First-principles data

WMoP2O10 in P4mm / DFT-PBE (remark: doubtful: it includes the strain energy of another functional's geometry) / energy of mixing from MoPO5 and WPO5 in the P4/n structure: 6.839 meV/atom